DFT results

Within r2SCAN with HSE06 band edges, Mo_Ta in B-tantalum(V) oxide (remark: less sure for a partly filled d or f shell; a charge may not be stable; the host's gap is unsure) is found to have a (0/-) CTL above the VBM of 3.50 eV, a (0/-) CTL below the CBM of 1.24 eV, a (-/2-) CTL above the VBM of 3.66 eV and a (-/2-) CTL below the CBM of 1.08 eV. Ta_i in tetraboron carbide (B4C) (Cm) was studied in r2SCAN with HSE06 band edges (remark: a lower state may be missing; spin-orbit coupling matters here, and is left out; less sure for a partly filled d or f shell; an unsure finite-size correction; the host's gap may be too narrow), where its (3+/+) CTL above the VBM equals 1.02 eV and its (3+/+) CTL below the CBM equals 2.78 eV.